DFT results

monoclinic barium gold oxide BaAuO<sub>2</sub> (No. 12), (110) facet, thickness t = 8.8 Å; PBEsol+D3(BJ); E<sub>vac</sub> − E<sub>F</sub> 4.71 eV
orthorhombic Ga<sub>3</sub>PSb<sub>2</sub> (No. 25), point defect Te<sub>Sb</sub> (site 3 of 3), 1 of 8 replaced; r2SCAN-L (remark: doubtful: it includes the strain energy of another functional's geometry); substitution energy 0.24 eV
tetragonal intermetallic CoNi<sub>2</sub>Cu (No. 123), (110) facet, thickness t = 3.5 Å; HSE12s (remark: doubtful: the cells may be in different spin or electronic states, so their differences needn't come from the stated change); density of electronic states g(E) within roughly 0.2 eV on either side of the Fermi level 0.168 states/eV per atom; electron spin polarization in an energy window around E<sub>F</sub> -3.79 %; largest single-site spin moment (m<sub>max</sub>) 2.471 μ_B
tetragonal cadmium mercury sulfide CdHgS<sub>2</sub> (No. 122), (110) facet, thickness t = 8.3 Å; r2SCAN+SOC (remark: doubtful: it includes the strain energy of another functional's geometry); γ<sub>surf</sub> 0.33 J/m²
trigonal HgZn<sub>2</sub>S<sub>2</sub>Se (No. 156); RS-DDH; theoretical largest eigenvalue gap in the neighborhood of the Fermi level 1.625 eV; theoretical HOMO-LUMO gap 1.625 eV
orthorhombic hafnium palladium silicide Hf<sub>2</sub>PdSi<sub>2</sub> (No. 71), (100) facet, thickness t = 3.8 Å; r2SCAN+SOC; E<sub>vac</sub> − E<sub>F</sub> 3.94 eV
rhombohedral La<sub>8</sub>SnSb<sub>3</sub>Te<sub>4</sub> (No. 166), neutral point defect V<sub>La</sub> (next to 3 Sb and 3 Te), 32-atom supercell, referenced to the pure elements; MACE-MPA-0 (machine-learned potential); formation enthalpy 2.83 eV
rhombohedral intermetallic RuIr<sub>4</sub> (No. 166), (10-11) facet, thickness t = 4.7 Å; PBEsol; γ<sub>surf</sub> 3.22 J/m²
Sc2HfRh9 (P4/mmm); PBEsol; density of electronic states g(E) within roughly 0.4 eV on either side of the Fermi level 0.936 states/eV per atom
tetragonal AgHg<sub>2</sub>BSe<sub>4</sub> (No. 82), (100) facet, thickness t = 14.4 Å; HSE06; theoretical minimum direct energy gap 1.119 eV
tetragonal scandium aluminum nitride ScAlN<sub>2</sub> (No. 99), neutral point defect Al<sub>Sc</sub> (site 1 of 3), 48-atom supercell, referenced to the pure elements; HSE06 (remark: doubtful: it includes the strain energy of another functional's geometry); formation enthalpy 1.24 eV
C15 ScAl<sub>2</sub>; LDA; density of electronic states g(E) within roughly 0.4 eV on either side of the Fermi level 0.562 states/eV per atom
trigonal Ta<sub>2</sub>TiSiC<sub>4</sub> (No. 156), (11-20) facet, thickness t = 8.2 Å; r2SCAN; γ<sub>surf</sub> 2.07 J/m²
ScBi<sub>2</sub>SbSe<sub>6</sub>, point defect P<sub>Se</sub> (site 2 of 6) in a sheet, 1 of 24 replaced; HISS (remark: doubtful); E<sub>vac</sub> − E<sub>VBM</sub> 6.36 eV
SrHfIr2Al (I-4m2), (100) surface, 17.0 Å film; PBEsol; theoretical bandgap 0.00 eV
orthorhombic Ba<sub>5</sub>SSe<sub>4</sub> (No. 71), (100) facet, thickness t = 9.2 Å; LDA; E<sub>vac</sub> − E<sub>VBM</sub> 4.18 eV